Simulation summary

| Crystal | Symmetry | Case | Functional | Substitution energy [eV] |
|---|---|---|---|---|
| HgTi3 | Pm-3m | Zn substituting for Hg, 1 in 8 | PET-OMat-S (machine-learned potential) | -0.2 |
| Ga₃As₂Sb | #119 | zinc dopant on a gallium site (next to 4 As), 1 in 15 | DFT-PBE | 0.5 |